Computed values

r2SCAN+D3(BJ) gives triclinic C4F4S3 (space group P-1) (remark: doubtful) a me* of 2.89 m₀.